According to PBEsol on HSE06 geometries, an Ir-for-Al substitution in AlN (charge 0, spin 1, about C3v symmetry, nucleus: Al with 4 N at 1.85 to 1.89 Å, 3.16 Å from the atom with the most spin, mean of 6 alike) has a quadrupole coupling constant CQ(²⁷Al) of -2.82 MHz and an atomic spin population (Voronoi partitioning) of 0.024 electrons.
At the rev-vdW-DF2 level, the band of the twist of NH2 bonded to Hf and Si (one mode per cell) at the reacting site after the step N-H* + Hf(NEtMe)4 → N-Hf(NEtMe)3* + HNEtMe on (NH2 + H)/Si(100)-(2×1) with one pair on every dimer and all pairs oriented alike along the row (1.2 nm² surface cell) (remark: not checked against measurements; the product may have lower forms) shows an IR intensity per cell with the field normal to the surface of 1.0 km/mol.
According to HSE06 on r²SCAN geometries, an O atom (bonded to 1 In, 1 Ga and 1 Zn at 1.87 to 2.06 Å) in amorphous multicomponent oxide with In, Ga and Zn cations in a mole ratio of 2:1:3 (undefected host, quenched structure no. 4) (remark: such values missed their lab check; a learned potential made the glass) has an oxygen-17 quadrupolar coupling C_Q of 6.36 MHz.
According to DFT-PBEsol, vacancy-compensated Ga-doped Pca2₁ Hf0.25Zr0.75O2, Ga on 6.25% of cation sites and vacancies on 1.56% of O sites (fully relaxed, one Zr23Hf7Ga2O63 SQS, uniform shift-across (SA) switching path through Pbcm, O passing through the cation planes) (remark: not checked against measurements) has a polarisation switching barrier of 132.0 meV per formula unit, an energy difference between the reversed and initial states at fixed dopant positions of 6.9 meV per formula unit and a ½ΔP on switching, c-axis component of 70.8 μC/cm2.
According to RPBE on rescaled r²SCAN geometries, a suspended 0.81 nm diameter [0001]-oriented nanowire of Pt2Al3 (P-3m1) (17-atom Al10Pt7 repeat unit, axial transport at 300 K) (remark: not checked against measurements) has a ballistic conductance G with a rigid -0.2 eV shift of the Fermi level of 3.66 G₀, a ballistic conductance G with a rigid -0.1 eV shift of the Fermi level of 2.86 G₀, a ballistic conductance G with a rigid +0.1 eV shift of the Fermi level of 6.25 G₀ and a ballistic conductance G with a rigid +0.2 eV shift of the Fermi level of 5.99 G₀.
At the TASK on r²SCAN+rVV10 geometries level, a ferroelectric Pca2_1 ZrO2(001) film sandwiched between Mo(110) electrodes under short-circuit conditions (8 cation planes thick, bcc Mo strained to fit the film, abrupt single-domain model, polarization counted from cubic fluorite, with 1/2 F added for each outermost cation at its top interface, polarized toward the top interface) (remark: not checked against measurements) shows a change in the top electron barrier on going from the stoichiometric to the off-stoichiometric interface of 0.14 eV.
At the DFT-r2SCAN level, polar orthorhombic (Pca21) Hf0.5Zr0.5O2 with Sr on 3.12% of the cation sites and Ta on 6.25% of the cation sites (σ = 0, single SQS configuration, Zr15Hf14Ta2SrO64) (remark: not checked against measurements) shows a tr(ε∞)/3 of 4.90.
According to G0W0@ωB97X-D3(BJ)//ωB97X-D3(BJ), gaseous ZrCl(OMe)2 (name: chlorodimethoxozirconium) (remark: not checked against measurements) has an EB of occupied level 1 (numbered from the HOMO, degenerate levels grouped) of 6.7 eV, an EB of occupied level 2 (numbered from the HOMO, degenerate levels grouped) of 10.9 eV, an EB of occupied level 3 (numbered from the HOMO, degenerate levels grouped) of 11.2 eV, an EB of occupied level 4 (numbered from the HOMO, degenerate levels grouped) of 11.4 eV, an EB of occupied level 5 (numbered from the HOMO, degenerate levels grouped) of 11.4 eV and an EB of occupied level 6 (numbered from the HOMO, degenerate levels grouped) of 11.4 eV.
At the DFT-HSE06 level, a Hf-for-Ga substitution paired with interstitial H in monoclinic Ga2O3 (lowest-energy structure taken separately for each charge) (remark: the pair may not be bound; not checked against measurements) shows a hydrostatic strain-induced shift in formation energy for charge state q = +2 at ΔV/V = -1.5%, with EF at the valence band maximum of 192 meV, a hydrostatic strain-induced shift in formation energy for charge state q = +2 at ΔV/V = +1.5%, with EF at the valence band maximum of -187 meV, a ΔE_form (-2% biaxial strain, (001) plane, q = +2, EF at VBM) of 348 meV, a ΔE_form (+2% biaxial strain, (001) plane, q = +2, EF at VBM) of -144 meV, a change in defect formation energy at -1% strain under uniaxial stress along [100], charge state +2, Fermi level at the VBM of 32 meV and a change in defect formation energy at +1% strain under uniaxial stress along [100], charge state +2, Fermi level at the VBM of -27 meV.
According to DFT-r2SCAN, Zn at the Σ3 (110) twist grain boundary in bcc Mo (substituting on the most open Mo site, one solute atom per 0.84 nm²) (remark: this method missed its lab check) has an E_seg relative to a substitutional site in bulk Mo (negative if bound) of 0.06 eV.
At the HSE06 on r²SCAN+rVV10 geometries level, polar orthorhombic (Pca21) HfO2 with Sc on 6.25% of the cation sites and compensating vacancies on 1.56% of the O sites ((001) film at -1% biaxial strain, one quasi-random Hf30Sc2O63 cell, uniform polarization reversal with the polar and spacer layers swapping roles) (remark: not checked against measurements) shows a polarisation switching barrier of 66.7 meV per formula unit.
According to LAK on r²SCAN geometries, a Ga atom (neighbours O at 1.84, 1.85 and 1.86 Å; H at 1.62 Å; nearest metal Zn at 3.00 Å; 1.62 Å from the defect) at an O vacancy holding two H (charge +2; as one H on metal and a hydroxyl; the missing O was bonded to 2 Ga and 1 Zn; nearest metals Ga at 1.7 Å, Zn at 2.1 Å, Ga at 2.9 Å, Ga at 3.1 Å and Zn at 3.3 Å) in amorphous multicomponent oxide with In, Ga and Zn cations in a mole ratio of 1:2:1 (remark: such values missed their lab check; a learned potential made the glass; includes a lasting rearrangement of the glass) has a ⁷¹Ga quadrupolar coupling constant C_Q of 11.9 MHz and an EFG tensor asymmetry of 0.86.
At the r²SCAN with a full core hole level, an O atom (neighbours Zn at 1.86 Å (which has 4 O), In at 2.08 Å (6 O), In at 2.14 Å (4 O); 2.7 Å from the defect) at an O vacancy (charge 0; the missing O was bonded to 2 In, 1 Ga and 1 Zn; nearest metals In at 1.4 Å, Ga at 1.7 Å, In at 2.5 Å, Zn at 2.6 Å and In at 3.5 Å) in amorphous multicomponent oxide with In, Ga and Zn cations in a mole ratio of 10:1:1 (spectral broadening 1 eV, measured ZnO peak used as the energy calibration standard) (remark: such values missed their lab check; a learned potential made the glass) shows a leading-edge position of the O K-edge XAS at σ_abs = 0.25 Mb of 531.33 eV, a center of mass of the O K-edge XAS spectrum between 528 and 548 eV of 538.45 eV, a 1st peak energy in O K-XANES (of 3 peaks) of 533.0 eV, an E_peak (O K-edge XAS, 2nd of 3 peaks) of 535.2 eV and an energy of the 3rd of 3 peaks in the O K-edge XAS spectrum of 538.1 eV.
At the r²SCAN on HSE06 geometries level, a B-for-C substitution paired with a P-for-Si substitution in 4H-SiC (4H polytype, charge +1, spin 1/2, on the quasi-cubic site of C and the quasi-cubic site of Si, about C1 symmetry, nucleus: Si with 3 C at 1.87 to 1.91 Å and 1 B at 2.00 Å, 2.0 Å from the atom with the most spin) (remark: the isotropic part lacks core polarization) shows a ²⁹Si isotropic hf coupling (Axx + Ayy + Azz)/3 of 0.99 MHz and a ²⁹Si dipolar hyperfine coupling T (A∥ = a_iso + 2T) of -10.6 MHz.
At the DFT-HSE06 level, a Si-for-Ga substitution paired with a Ga vacancy in GaAs (charge -1, spin 1/2, about C1 symmetry, nucleus: As with 4 Ga at 2.45 to 2.48 Å, 4.08 Å from the atom with the most spin) (remark: the sign means little, as η is near 1) shows a ⁷⁵As nuclear quadrupole coupling constant of 9.23 MHz and an asymmetry parameter of the electric-field-gradient (EFG) tensor of 0.90.
At the HSE06 on r²SCAN geometries level, an O atom (bonded to 1 In, 1 Ga and 2 Zn; 3.26 Å from the defect) at an O vacancy (charge 0; the missing O was bonded to 4 Zn; nearest metals Zn at 1.6 Å, Zn at 1.7 Å, Zn at 1.8 Å, Zn at 1.8 Å and Ga at 3.5 Å) in amorphous multicomponent oxide with In, Ga and Zn cations in a mole ratio of 1:1:4 (remark: such values missed their lab check; a learned potential made the glass; the sign means little, as η is near 1) shows an oxygen-17 quadrupolar coupling C_Q of -1.55 MHz.